Computed values

YTaC2 (R-3m), (10-14) surface by r2SCAN meta-GGA => DFT-r2SCAN H2O adsorption energy -0.79 eV
Cu15Si4 (I-43d), (111) surface by r2SCAN meta-GGA => DFT-r2SCAN H2O adsorption energy -0.63 eV, DFT-r2SCAN NH3 adsorption energy -1.10 eV, r²SCAN relative adsorption energy ΔΔE_ads(H2O − NH3) 0.466 eV
Y2Cu3 (Cmcm), (010) surface, slab: large by r2SCAN meta-GGA => DFT-r2SCAN H2O adsorption energy -0.85 eV, DFT-r2SCAN NH3 adsorption energy -0.94 eV, r²SCAN relative adsorption energy ΔΔE_ads(H2O − NH3) 0.092 eV
tetragonal Cu4Ni15Ta(115) (No. 123) by r2SCAN meta-GGA => DFT-r2SCAN H2O adsorption energy -0.97 eV, DFT-r2SCAN NH3 adsorption energy -1.31 eV, r²SCAN relative adsorption energy ΔΔE_ads(H2O − NH3) 0.348 eV
tetragonal Ni2B (dinickel boride) (No. 140), (211) slab by r2SCAN meta-GGA => DFT-r2SCAN H2O adsorption energy -0.69 eV, DFT-r2SCAN NH3 adsorption energy -1.17 eV, r²SCAN relative adsorption energy ΔΔE_ads(H2O − NH3) 0.484 eV
orthorhombic CuCo3Y3(001) (No. 63) by r2SCAN meta-GGA => DFT-r2SCAN H2O adsorption energy -0.86 eV, DFT-r2SCAN NH3 adsorption energy -0.91 eV, r²SCAN relative adsorption energy ΔΔE_ads(H2O − NH3) 0.049 eV
rhombohedral Rh4Hf3(3-2-12) (No. 148) by r2SCAN meta-GGA => DFT-r2SCAN H2O adsorption energy -1.11 eV, DFT-r2SCAN NH3 adsorption energy -1.40 eV, r²SCAN relative adsorption energy ΔΔE_ads(H2O − NH3) 0.286 eV
cubic ordered Mg0.5Zn0.5Ag(110) (No. 225) by r2SCAN meta-GGA => DFT-r2SCAN H2O adsorption energy -0.72 eV, DFT-r2SCAN NH3 adsorption energy -0.91 eV, r²SCAN relative adsorption energy ΔΔE_ads(H2O − NH3) 0.187 eV
tetragonal Cu4Pt5Ge(121) (No. 83), slab: large by r2SCAN meta-GGA => DFT-r2SCAN H2O adsorption energy -0.48 eV, DFT-r2SCAN NH3 adsorption energy -0.85 eV, r²SCAN relative adsorption energy ΔΔE_ads(H2O − NH3) 0.368 eV
hexagonal Co5Gd(10-10) (No. 191) by r2SCAN meta-GGA => DFT-r2SCAN H2O adsorption energy -0.78 eV
CoCu3 (R-3m), (0001) surface by r2SCAN meta-GGA => DFT-r2SCAN H2O adsorption energy -0.36 eV, DFT-r2SCAN NH3 adsorption energy -0.67 eV, r²SCAN relative adsorption energy ΔΔE_ads(H2O − NH3) 0.316 eV
tetragonal Ru2KP2(001) (No. 139), slab: large by r2SCAN meta-GGA => DFT-r2SCAN H2O adsorption energy -0.68 eV, DFT-r2SCAN NH3 adsorption energy -0.40 eV, r²SCAN relative adsorption energy ΔΔE_ads(H2O − NH3) -0.283 eV
monoclinic Ag9Cu (No. 12), slab: large by r2SCAN meta-GGA => DFT-r2SCAN H2O adsorption energy -0.30 eV, DFT-r2SCAN NH3 adsorption energy -0.59 eV, r²SCAN relative adsorption energy ΔΔE_ads(H2O − NH3) 0.293 eV
hexagonal Ni2Co3Er(10-10) (No. 191) by r2SCAN meta-GGA => DFT-r2SCAN H2O adsorption energy -0.86 eV, DFT-r2SCAN NH3 adsorption energy -0.93 eV, r²SCAN relative adsorption energy ΔΔE_ads(H2O − NH3) 0.070 eV
triclinic Ni9O10(10-3) (No. 2) by r2SCAN meta-GGA => DFT-r2SCAN H2O adsorption energy -0.63 eV
tetragonal Pt4Ni(121) (No. 87) by r2SCAN meta-GGA => DFT-r2SCAN H2O adsorption energy -0.69 eV